First-principles data

formula & symmetry & system & theory & remark & result \\
\hline
ordered Hf$_{0.5}$Zr$_{0.5}$O$_{2}$ & Pc & (Y$_{\mathrm{Zr}}$ + Ta$_{\mathrm{Hf}}$) complex, polar orthorhombic phase, Hf and Zr in alternate (001) planes, charge 0, atom: Ta with 7 O at 1.93 to 2.26 Å, part of the defect & HSE06 ΔSCF on r2SCAN geometries & such values missed their lab check, which had only other elements; the frozen core may make Ta's shifts 10 to 20% too large & Ta 4f BE shift referenced to the tantalum-on-hafnium defect with charge +1 -0.24 eV \\
amorphous Al$_{2}$O$_{3}$ sandwiched between TaN(001) electrodes with 4.8 additional O atoms/nm² & - & Ta atom (bonded to 1 O at 2.02 Å and 5 N at 2.14 to 2.34 Å; bonded to the added O; 4.3 Å into the electrode from the electrode's other outer plane) at interstitial O (3.3 Å into the electrode from the electrode's outer plane) in a stack & r2SCAN ΔSCF & atoms' shifts narrowly missed their lab check; one small model of the interface; the stack has a lower, rebuilt form; includes a wider rearrangement of the stack & Ta 4f core-level shift relative to the same atom in the defect-free structure 0.08 eV \\